Simulation summary

Si3H8* → SiH3SiH2SiH2* + H* on the Si-terminated NbSi2(10-12) surface with 7.8 CH3O/nm² preadsorbed, 1.53 nm² cell | r²SCAN+rVV10//rev-vdW-DF2 (remark: not checked against measurements; the surface itself rearranges; an adsorbed state may be short-lived; it may split as it lands; the layer rearranges into a higher form than its reference, and a lower one may exist) | reaction energy (each species adsorbed separately) 0.12 eV
amorphous ZnSnO3 network, reaction Zn-O + H2O → Zn-OH + H-O of one molecule with one Zn-O bond, at one 2.06 Å bond picked as typical, with the attacked Zn bonded to 4 O, and the leaving O to 3 Zn and 1 Sn at angles of 86°, 109° and 118° to the bond | r²SCAN on r²SCAN+rVV10 geometries (remark: the same calculation in r2SCAN+rVV10 missed its lab check on reaction energies; a learned potential made the glass; other bonds change too; the search is unsure in glasses with a metal) | reaction energy (from the free gas and the empty glass, negative if favourable) 0.88 eV
the reaction NiCl2* + SiCl3* → NiCl* + SiCl4* on Ni/Si-terminated NiSi(010) (axes b < a < c) | rev-vdW-DF2 (remark: this method puts whole depositions too far uphill) | reaction energy (each species adsorbed separately) 0.74 eV
reaction CN* → C* + N* on Al/Cu-terminated θ-CuAl2(101) | rev-vdW-DF2 (remark: not checked against measurements; the surface itself rearranges) | reaction energy (each species adsorbed separately) -0.63 eV
the reaction MoF6* + SiI3* → MoF5* + SiFI3* on Mo/Si-terminated tetragonal MoSi2(110) | r²SCAN+rVV10//rev-vdW-DF2 (remark: this method puts whole depositions too far uphill) | reaction energy (each species adsorbed separately) -1.88 eV
amorphous La2O3, reaction La-O + NH3 → La-NH2 + H-O of one molecule with one La-O bond, at one 2.46 Å bond picked as typical, with the attacked La bonded to 7 O, and the leaving O to 4 La at angles of 104°, 106° and 135° to the bond | rev-vdW-DF2 on r²SCAN+rVV10 geometries (remark: the same calculation in r2SCAN+rVV10 missed its lab check on reaction energies; a learned potential made the glass; other bonds change too; the search is unsure in glasses with a metal; the attacked bond doesn't fully break; includes a lasting rearrangement of the glass) | reaction energy (from the free gas and the empty glass, negative if favourable) 0.45 eV
amorphous GeSe2 network, reaction Ge-Se + H2S → Ge-SH + H-Se of one molecule with one Ge-Se bond, at one 2.4 Å bond picked for a low transition state, with the attacked Ge bonded to 4 Se, and the leaving Se to 2 Ge at an angle of 81° to the bond | PBE0-D3(BJ) on r²SCAN+rVV10 geometries (remark: the same calculation in r2SCAN+rVV10 missed its lab check on reaction energies; a learned potential made the glass) | reaction energy (from the free gas and the empty glass, negative if favourable) -0.05 eV
elementary step Hf(NH)Cl2* → HfCl2* + NH* on HfN(100) with mixed Hf/N termination | optB88-vdW//rev-vdW-DF2 (remark: this method puts whole depositions too far uphill) | reaction energy (each species adsorbed separately) 1.32 eV